DFT results

With r2SCAN, we obtain for an O vacancy with added F near the interface of amorphous Al2O3 on amorphous InGaZn4O7 (1.9 Å into the amorphous Al2O3 from interface 1) (remark: one site in one model; shallow levels aren't counted) a stable charge across the gap of amorphous InGaZn4O7 of 1 e.
Calculations on near-interface oxygen vacancy in a-HfO$_{2}$/a-InGaZn$_{4}$O$_{7}$ (in the amorphous InGaZn$_{4}$O$_{7}$, 1.8 Å away from interface 1) with HISS (remark: one site in one model; shallow levels aren't counted; a lower structure may be missing) yield a stable charge across the gap of amorphous InGaZn4O7 of 2 e.